(101) surface of α-cristobalite SiO2 with 4.9 Q³ silanols/nm², band of the Si-O stretch of O bonded to Hf and Si (mixed with the Hf-O stretch of O bonded to Hf and Si; one mode per cell) at the reacting site after the step O-H* + HfI4 → O-HfI3* + HI, 1.6 nm² cell / r²SCAN+rVV10 (remark: such values missed their lab check in r2SCAN+rVV10; the product may have lower forms) / band position (harmonic approximation) 1019 cm^-1 / ω_harm (D in place of H) 1021 cm^-1